TPSS gives InSc₂Y₃N₆ (Cmmm) (remark: doubtful: it includes the strain energy of another functional's geometry) a ΔEf of -1.48 eV per atom.

DD-r²SCANH predicts that Ni4SnSiO8 (F-43m) (at 4 GPa) has a net spin moment of 0.57 μ_B/atom.

DFT-r2SCAN predicts that TaScLu₅O₁₂ (P1) has a largest normal-mode wavenumber at the simulation cell's Brillouin-zone center of 781.4 cm^-1 and an energy of mixing ΔE_mix (reference states: Sc₆TaO₁₂ and Lu₆TaO₁₂, both in space group R-3) of 3.234 meV per atom.

DFT-r2SCAN predicts that Co₃NbTi₄ (P4/mmm) has a spin polarization near the Fermi level of 27.33 % and a largest single-site spin moment (m_max) of 1.410 Bohr magnetons.

PET-OMat-S (machine-learned potential) predicts that Ni₂TiHfGe₄ (P4mm) has a Hill-averaged shear modulus GH of 64.51 GPa, a VRH-averaged elastic modulus E of 164.2 GPa, a C11 of 189.4 GPa, a C12 of 82.13 GPa, a C13 of 92.04 GPa and a C33 of 173.7 GPa.

LDA (VWN) gives Ni₂PdPt (Cmmm) a net spin moment of 0.52 μ_B/atom.

HISS gives PdAgMn₄Nb₆ (I4/mmm) a cell volume per atom of 15.2 Å^3/atom.

DFT (LDA) gives Hg₄Br₃Cl₃I₂ (Fmm2) a cell volume per atom of 30.5 Å^3/atom.

DFT-HSE06 predicts that CaBa₄Te₅ (I4/mmm) (+2.4% biaxial strain in the (110) plane) has a theoretical energy gap of 2.30 eV.

DFT-PBEsol gives Pb₂AlFe₄V (R-3m) a theoretical energy gap of 0.00 eV.

DFT-HSE06 predicts that Ba3Ti2O6 (I4/mmm) has a theoretical energy gap of 0.00 eV.

DFT-r2SCAN predicts that Mg2Zr2Zn (I4/mmm) has a cell volume per atom of 20.6 Å^3/atom.